{"compound": "TiMo₂ReS₈ (titanium molybdenum rhenium sulfide)", "space_group": "Pmm2", "method": "PBE+D3(BJ)", "volume [Å³/atom]": 17.1}